amorphous HfAl2O5 network, one Ne atom, at one cell's bottleneck, in a ring of 3 Al, 1 Hf and 4 O atoms, centred 2.01 Å from the nearest atom of the undisturbed glass, closest contact Ne to O 2.18 Å by r²SCAN on r²SCAN+rVV10 geometries (remark: not checked against measurements; a learned potential made the glass; bonds of the glass change) -> Ea for permeation (highest transition state on the easiest route through the glass vs. the free gas) 2.48 eV, diffusion barrier (highest point on the lowest-barrier path through the glass, relative to the lowest-energy site) 2.16 eV
amorphous SnO2 network, one N2 molecule, at one cell's bottleneck, in a ring of 6 Sn and 6 O atoms, centred 1.32 Å from the nearest atom of the undisturbed glass, closest contact N to O 2.26 Å by r²SCAN+rVV10 (remark: not checked against measurements; a learned potential made the glass; bonds of the glass change; for the intact gas, which may also react with the glass; a lower path may be missing) -> Ea for permeation (highest transition state on the easiest route through the glass vs. the free gas) 5.31 eV, diffusion barrier (highest point on the lowest-barrier path through the glass, relative to the lowest-energy site) 3.14 eV, permeation-barrier zero-point correction ΔE_ZPE 0.07 eV
amorphous MgAl2O4, one He atom, at one cell's bottleneck, in a ring of 3 Al, 1 Mg and 4 O atoms, centred 1.79 Å from the nearest atom of the undisturbed glass, closest contact He to Al 1.87 Å by r²SCAN on r²SCAN+rVV10 geometries (remark: not checked against measurements; a learned potential made the glass) -> Ea for permeation (highest transition state on the easiest route through the glass vs. the free gas) 1.77 eV, diffusion barrier (highest point on the lowest-barrier path through the glass, relative to the lowest-energy site) 1.68 eV
OSG (SiCOH) with one methyl group per Si atom (modeled as Si22C22O33H66), one Cl2 molecule, at one cell's bottleneck, centred 1.17 Å from the nearest atom of the undisturbed glass, closest contact Cl to H 2.51 Å by PBE0-D3(BJ) on r²SCAN+rVV10 geometries (remark: not checked against measurements; the glass is a bond-switching model; for the intact gas, which may also react with the glass; one of the path's saddles is unconfirmed, so the barrier may be too low; the top is approximate, as no saddle converged) -> Ea for permeation (highest transition state on the easiest route through the glass vs. the free gas) 0.51 eV, diffusion barrier (highest point on the lowest-barrier path through the glass, relative to the lowest-energy site) 0.91 eV
amorphous ZrSiO4 network, one H2O molecule, at one cell's bottleneck, in a ring of 4 Zr, 3 Si and 7 O atoms, centred 1.6 Å from the nearest atom of the undisturbed glass, closest contact H to O 1.71 Å by r²SCAN on r²SCAN+rVV10 geometries (remark: not checked against measurements; a learned potential made the glass; for the intact gas, which may also react with the glass) -> Ea for permeation (highest transition state on the easiest route through the glass vs. the free gas) 0.74 eV, diffusion barrier (highest point on the lowest-barrier path through the glass, relative to the lowest-energy site) 1.82 eV
amorphous GeSe network, one H2 molecule, at one cell's bottleneck, centred 2.11 Å from the nearest atom of the undisturbed glass, closest contact H to Se 2.54 Å by rev-vdW-DF2 on r²SCAN+rVV10 geometries (remark: not checked against measurements; a learned potential made the glass) -> Ea for permeation (highest transition state on the easiest route through the glass vs. the free gas) 0.74 eV, diffusion barrier (highest point on the lowest-barrier path through the glass, relative to the lowest-energy site) 0.88 eV
amorphous Al3O3N network, one Kr atom, at one cell's bottleneck, in a ring of 6 Al, 3 N and 3 O atoms, centred 1.59 Å from the nearest atom of the undisturbed glass, closest contact Kr to Al 2.43 Å by rev-vdW-DF2 on r²SCAN+rVV10 geometries (remark: not checked against measurements; a learned potential made the glass; bonds of the glass change; one of the path's saddles is unconfirmed, so the barrier may be too low; a lower path may be missing) -> Ea for permeation (highest transition state on the easiest route through the glass vs. the free gas) 6.91 eV, diffusion barrier (highest point on the lowest-barrier path through the glass, relative to the lowest-energy site) 5.16 eV
BSG oxide with a 4:15 B-to-Si atomic ratio (simulation cell Si30B8O72), one HF molecule, at one cell's bottleneck, in a ring of 6 Si, 1 B and 7 O atoms, centred 2.13 Å from the nearest atom of the undisturbed glass, closest contact H to O 1.59 Å by r²SCAN on r²SCAN+rVV10 geometries (remark: not checked against measurements; the glass is a bond-switching model; one of the path's saddles is unconfirmed, so the barrier may be too low) -> Ea for permeation (highest transition state on the easiest route through the glass vs. the free gas) 0.12 eV, diffusion barrier (highest point on the lowest-barrier path through the glass, relative to the lowest-energy site) 0.57 eV